Calculated properties

Crystal	Space group	System	Method	Remark	Result
wurtzite AlN with Ca on 16.7% of the cation sites and Si on 16.7% of the cation sites	-	(0001) film at -3% biaxial strain, one quasi-random Al32Ca8Si8N48 cell, uniform polarization reversal through the layered hexagonal structure	DFT (r2SCAN)	not checked against measurements	energy of the reversed state relative to the start, with the dopants left in place -10.8 meV per formula unit; spontaneous polarization (half the charge switched along c) 140.8 μC/cm²
elementary step CH$_{3}$CH(CH$_{3}$)OH(ads) → CH$_{3}$CH(CH$_{3}$)O(ads) + H(ads) on Mo(110) at a toluene precoverage of 1.1 nm⁻²	-	1.75 nm² cell	harmonic transition-state theory on RPBE//rev-vdW-DF2	may be too fast, as any rise to the separated fragments isn't counted	log10 of the forward rate constant in s⁻¹ (200 °C) 10.0; log10 of the forward rate constant in s⁻¹ (300 °C) 10.5; log10 of the forward rate constant in s⁻¹ (400 °C) 10.9
cubic silicon carbide	F$\bar{4}$3m	in shear on (001) along [100], other stresses relaxed	DFT-PBEsol	not checked against measurements; the crystal gives way abruptly	engineering shear strain at the peak stress 35.9 %
amorphous In-Zn oxide (In:Zn = 1:1)	-	Zn atom (bonded to 5 O; to 4 O without the defect; 3.88 Å from the defect) at interstitial H (charge +1; as a hydroxyl; nearest metals In at 2.6 Å, In at 2.7 Å, In at 2.8 Å, Zn at 3.0 Å and In at 3.1 Å)	LAK on r²SCAN geometries	such values missed their lab check; a learned potential made the glass	quadrupole coupling C_Q of ⁶⁷Zn 22.8 MHz
O⁻ + WCl$_{4}$·THF channel in gas-phase DEA to the adduct WOCl$_{4}$·THF	-	thf: tetrahydrofuran	B2GP-PLYP-D3(BJ)//ωB97X-D3(BJ)	not checked against measurements	thermochemical threshold energy at 0 K 4.89 eV
Ta(NMe2)5 adsorbed on α-cristobalite SiO2(101) with 4.9 F per nm²	-	coverage 0.61 per nm², intact	r²SCAN+rVV10	not checked against measurements	adsorption energy (negative if bound) -0.69 eV
elementary step CH$_{3}$OH* → CH$_{2}$OH* + H* on the Rh(111) surface precovered by 2.5 Me-amd nm⁻²	-	1.57 nm² cell, Me-amd: N,N'-dimethylacetamidinate	harmonic transition-state theory on RPBE//rev-vdW-DF2	-	log10 of the forward rate constant in s⁻¹ (200 °C) 0.7; log10 of the forward rate constant in s⁻¹ (300 °C) 2.7; log10 of the forward rate constant in s⁻¹ (400 °C) 4.0; log10 of the backward rate constant in s⁻¹ (300 °C, per site at unit coverages) 8.0
monoclinic IGZO	P2/m	complex formed by Li substituting for Zn and Sn substituting for Ga (Li$_\text{Zn}$–Sn$_\text{Ga}$), Ga and Zn ordered in rows, charge +1, spin 1/2, about C1 symmetry, nucleus: Li with 4 O at 1.91 to 2.14 Å, part of the defect, 2.14 Å from the atom with the most spin	PBEsol on HSE06 geometries	-	isotropic ⁷Li hyperfine coupling a -1.67 MHz; axial ⁷Li hyperfine coupling b (A∥ = a + 2b) 1.09 MHz; quadrupole coupling eQVzz/h of ⁷Li -0.10 MHz; net spin on the atom (in its Voronoi cell) -0.002 electrons
hexagonal osmium	P6$_{3}$/mmc	freestanding 1.08-nm-thick (0001)-oriented thin film, 5 atomic layers, with 7.7 H atoms/nm² adsorbed in an ordered layer on the top face	RPBE on rescaled r²SCAN geometries	this method missed its lab check on elements' work functions	work function (mean of the top and bottom faces) 5.02 eV
a-Ga-Zn-O (cation ratio Ga:Zn = 1:2)	-	O atom (neighbours Ga at 1.86 Å (which has 4 O), Ga at 1.91 Å (4 O), Zn at 2.05 Å (4 O), Zn at 2.05 Å (4 O); 3.43 Å from the defect) at an O vacancy (charge +2; the missing O was bonded to 1 Ga and 2 Zn; nearest metals Zn at 2.5 Å, Zn at 2.5 Å, Ga at 2.9 Å, Ga at 3.1 Å and Ga at 3.4 Å), 1 eV broadening, energy scale calibrated to ZnO's measured peak	r²SCAN with a full core hole	not checked against measurements; a learned potential made the glass; includes a lasting rearrangement of the glass	peak cross-section of the O K-edge absorption (1st of 2 peaks) 0.99 Mb; peak cross-section of the O K-edge absorption (2nd of 2 peaks) 1.09 Mb
dissociation of adsorbed Ni(CH$_{2}$CHCH$_{2}$)$_{2}$ into Ni(CH$_{2}$CHCH$_{2}$)(CH$_{2}$CHCH)* and H* on Si-terminated NiSi$_{2}$(111) bearing 5.2 CH$_{2}$CHCH$_{2}$ per nm²	-	1.15 nm² cell	harmonic transition-state theory on RPBE//rev-vdW-DF2	the layer has a lower arrangement that the search missed; the layer rearranges into a higher form than its reference, and a lower one may exist; the search may have missed a lower arrangement of the layer; any barrier to entering the layer is left out; may be too fast, as any rise to the separated fragments isn't counted	log10 of the reaction probability per collision from the gas (300 °C, if the layer doesn't block it) -35.6
pristine GaN(10$\bar{1}$0)	-	ordered monolayer of the carboxylic acid C13H10O2 (R-COOH → RCOO* + H*, R = biphenyl-4-yl, H* on a surface anion), 3.04 molecules per nm², 1 per cell	optB88-vdW on rev-vdW-DF2 geometries	this kind of calculation missed its lab check; such changes were mostly too negative	change in work function on coating (the step in the vacuum level, with no band bending) -1.52 eV
Ge(110) with a monolayer of H (one on each outermost Ge atom)	-	etch step (*Ge)(*GeH)2Ge• + C2F6(g) → (*Ge)(*GeH)2GeF + CF3(CF2)(g) (the dangling bond taking F from C2F6), 1.36 nm² cell	HSE06-D3(BJ)//r²SCAN+rVV10 with a ωB97M-V cluster correction	not checked against measurements	adsorption energy before reaction (negative if bound) -0.17 eV; reaction energy (from the separated reactants to the separated products) 0.57 eV; reaction energy (from the separated reactants to the adsorbed products, before desorption) 0.34 eV; desorption energy of the gaseous product 0.23 eV
zinc-blende Si$_{0.5}$Ge$_{0.5}$	F$\bar{4}$3m	complex formed by Sn substituting for Ge and a vacant Si site (Sn$_\text{Ge}$–Vac$_\text{Si}$), an ordered alloy, charge 0, spin 1, about C3v symmetry, nucleus: Ge with 4 Si at 2.39 to 2.41 Å, 4.01 Å from the atom with the most spin, mean of 6 alike	DD-PBE0 on HSE06 geometries	the ground state is unsure; probably depends on the cell's size	net spin on the atom (in its Voronoi cell) 0.027 electrons
1H-WSe$_{2}$ monolayer, free-standing, with two side-by-side Se vacancies in the upper Se plane and one Pb atom	-	at the transition state for passing through	r²SCAN+rVV10	-	height above the sheet's mid-plane -2.03 Å; Bader charge of Pb 0.58 e; Hirshfeld moment of Pb 0.00 μB; net spin moment 0.0 μB; shortest Pb-Se distance 2.54 Å; shortest Pb-W distance 2.76 Å
[Co(NO$_{3}$)(OH)(H$_{2}$O)$_{4}$]⁺ in aqueous solution	-	octahedral, singlet, ligand bound by 1 O; ligand, in any protonation state: nitrate	ωB97M-V/SMD//B3LYP-D4 with no outer waters	a closed shell was kept, though an open one is lower	Wiberg bond order from Co to the ligand's O 0.36; Wiberg bond order from Co to hydroxide 0.60; lowest Wiberg bond order from Co to water 0.26; highest Wiberg bond order from Co to water 0.34
ordered Hf$_{0.5}$Zr$_{0.5}$O$_{2}$	Pc	complex formed by Al substituting for Hf and Ti substituting for Hf (Al$_\text{Hf}$–Ti$_\text{Hf}$), polar orthorhombic phase, Hf and Zr in alternate (001) planes, charge 0, spin 1/2, about C1 symmetry, nucleus: Zr with 7 O at 2.01 to 2.28 Å, 2.25 Å from the atom with the most spin	hybrid DFT (HSE06)	a lower, rearranged state exists; the isotropic part lacks core polarization	axial ⁹¹Zr hyperfine coupling b (A∥ = a + 2b) -0.49 MHz
cubic trinickel aluminide	Pm$\bar{3}$m	V_Al–I complex, I next to 12 Ni, including the vacancy's formation, I taken from I2 gas, removed Al referred to the pure element	RPBE on rescaled r²SCAN geometries	not checked against measurements; run without spin, though r2SCAN would give the crystal moments	solution energy (without zero-point energy) 3.83 eV; solution energy (with zero-point energy from r2SCAN) 3.85 eV
o-Hf$_{0.5}$Zr$_{0.5}$O$_{2}$ (Pca2_1) anion-doped with Se on 1.56% of the anion sublattice	-	stress-free, one quasi-random Hf16Zr16O63Se cell, uniform polarization reversal through the tetragonal structure	DFT-PBEsol	the same calculation in r2SCAN+rVV10 missed its lab check; the tetragonal structure is distorted; real films switch at far lower fields	intrinsic coercive field from the path's steepest slope (forward) 14.7 MV/cm; intrinsic coercive field from the path's steepest slope (backward) 13.2 MV/cm
surface-bound CH$_{3}$CH$_{2}$CH$_{2}$ on silicon-terminated Mo$_{5}$Si$_{3}$(110)	-	-	optB88-vdW//rev-vdW-DF2	the same calculation in rev-vdW-DF2 missed its lab check	formation energy (against CH4(g) and H2(g)) 1.27 eV
a free-standing (001) film of 6 cation layers cut from monoclinic (P21/c) Hf0.5Zr0.5O2	-	Hf and Zr in alternate planes, 2×1 cell, bare, doped with 2 Nd for Hf and 1 O vacancy per 53 Å² cell, dopants in the middle layers	LDA on r²SCAN+rVV10 geometries	not checked against measurements; its sign can depend on which middle layer the dopants took	change on doping in the vacuum-level step (face with the higher vacuum level before doping minus face with the lower vacuum level before doping) -0.25 eV
F-terminated m-HfO$_{2}$($\bar{1}$11) (18.3 F nm⁻²)	-	surface Hf atom (bonded to 4 F and 4 O; 2.3 Å below the adsorbate-free surface's top heavy atom) beside intact adsorbed BF3, coverage 0.76 per nm²	r²SCAN on r²SCAN+rVV10 geometries	the surface is metastable, as it has a lower form; a bond of the surface opens	Bader charge of Hf (ground state) 2.75 e; Bader charge of Hf (with the core hole, counting its charge) 2.93 e
β-Si3N4	P63/m	K on Si's site, charge -3, K relaxed off the site, like an interstitial beside a vacancy, no free-carrier scattering, averaged over directions	r²SCAN + T-matrix and Boltzmann transport	this method missed its lab check on dopants that give free carriers; the defect's scattering is probably a little low; this method makes the pure crystal's conductivity far too high; rough, as a distortion around the defect is nearly unstable	lattice thermal conductivity at 300 K (1e17 defects/cm³) 204 W/(m K); lattice thermal conductivity at 300 K (1e18 defects/cm³) 199 W/(m K); lattice thermal conductivity at 300 K (1e19 defects/cm³) 162 W/(m K); lattice thermal conductivity at 300 K (1e20 defects/cm³) 77.4 W/(m K)
the aqueous cleavage of the Zn-O bond of Zn(OH)(H2O)2-OZn(OH)(H2O)2 (a cluster model of an oxide of In, Ga, Zn or Sn, such as IGZO or ITO) by two HF	-	3 further explicit waters, etchant at 1 mol/L, its parts already together, a path on which the metal first binds the new group	r²SCAN-D4/SMD//B3LYP-D4	this method missed its lab check; the change with temperature is unreliable; the metal has fewer neighbors than in many solids, so may react far more easily than its film; the metal may hold too few waters; ωB97M-V's barriers on metals are below measured ones; forms with a further bridge, which can be much lower, were left out	log10 of the Eyring rate per bond in s⁻¹ (80 °C, 1 mol/L of preassociated etchant) 7.3